Computed values

With OFR2, we obtain for monoclinic Fe3 Ga3 Hf1 Ir1 Rh2 Ti2 (space group Cm) (remark: doubtful: it includes the strain energy of another functional's geometry) a mixing energy relative to HfTi2Fe3Rh3Ga3 and HfTi2Fe3Ir3Ga3 in the Imm2 structure of -0.885 meV atom⁻¹.